compound	symmetry	case	functional	remark	result
cubic AgAl4Ca	F-43m, cubic	-	HSE06 hybrid DFT	-	calculated band gap 0.0 eV
hexagonal ordered NaSe0.5S0.5	P6_3mc, hexagonal	-	OFR2	-	mixing enthalpy with respect to P63/mmc NaSe and P63/mmc NaS 8.494 meV/atom
cubic LiO4RbSe	F-43m, cubic	-	MACE-MPA-0+D3(BJ) (machine-learned potential)	-	formation energy -1.6 eV atom⁻¹
monoclinic Nb2PdS4Se2	C2/m, monoclinic	under uniaxial strain of +0.5% in the [010] direction	r2SCAN+D3(BJ)	without LO-TO splitting	top zone-centre optical mode 380 cm-1
Ca2Zn3Al	Cm	-	SG4	-	V/N 21 Å3/atom
hexagonal CGaSc3	P6_3/mmc, hexagonal	-	DFT (PBEsol)	-	bulk modulus B0 75 GPa
Lu2Si2O7	C2/m	-	r2SCAN meta-GGA	-	formation energy -3.5 eV atom⁻¹
monoclinic AgCsKSb	P2_1/m, monoclinic	-	DFT (PBEsol)	-	elastic Debye temperature θD 137.0 K
AgTi4	I4/mmm	-	r2SCAN meta-GGA	-	volumetric mass density 5.784 g/cm3; mean NN distance 2.851 Å; a-axis lattice constant 2.911 Å; unit-cell edge length c 20.29 Å; mean Ti-site bond distance (CN = 12) 2.893 Å
monoclinic Ba2H7Tc	Cm, monoclinic	-	r2SCAN meta-GGA	-	V/N 14 Å3/atom
orthorhombic B4NbZr	Pmmm, orthorhombic	(1,1) superlattice	DFT (PBEsol)	-	bulk modulus B0 275 GPa
monoclinic HfPt2Se8Sn	P2/m, monoclinic	-	HSE06+D3(BJ)	-	calculated smallest direct gap 0.915 eV; harmonic mean of the directional hole effective masses 0.319 m0